Q: What does r²SCAN give for an O dangling bond (backed by one Si) near the interface of SiO2 on the polar faces of 4H-SiC (3.3 Å into the amorphous SiO2 from interface 1, the Si face, (0001), of 4H-SiC against SiO2) (remark: one site in one model; shallow levels aren't counted)?
A: The favored charge state with the Fermi energy at the 4H-SiC VBM is 0.00 e and the q(EF = EC), 4H-SiC is -1 e.